At the DFT-r2SCAN level, fluorine hopping between interstitial positions in HfB₂ (P6/mmm, No. 191) (rate-limiting transition state for 3D diffusion, F adjacent to 2 B) shows a QTAIM atomic charge q(F) of -1.04 e and a Bader atomic volume of fluorine of 7.4 Å^3.

According to DFT-r2SCAN, fluorine hopping between interstitial positions in MoN (Pnma, No. 62) (highest-energy transition state of 3D migration, F with 3 N and 4 Mo neighbors, host N off-site) has a QTAIM atomic charge q(F) of -0.76 e and a Bader atomic volume of fluorine of 7.2 Å^3.

At the DFT-r2SCAN level, a beryllium–fluorine defect pair (Be(Si)–F(C)) in 4H-SiC (4H polytype, charge +1, on the C site with 4 Si at 1.89 Å and the Si site with 4 C at 1.89 to 1.90 Å, atom: F with 2 Si at 1.91 to 1.92 Å, part of the defect) shows a net Bader charge on F in the ground state of -0.94 e.

According to r²SCAN on r²SCAN+rVV10 geometries, a surface F atom (bonded to Hf; 0.5 Å below the adsorbate-free surface's top heavy atom; one of 2 alike) beside intact adsorbed CoCp(CO)2 on surface-fluorinated (1̄11)-oriented monoclinic HfO₂ (fluorine areal density 18.3 nm⁻²) (at a coverage of 0.76/nm²) (remark: the surface is metastable, as it has a lower form; a bond of the surface opens; less sure, as electrons probably drifted into a level that the hole pulls down) has a net Bader charge of the core-ionized fluorine atom, core-hole charge included of 0.04 e.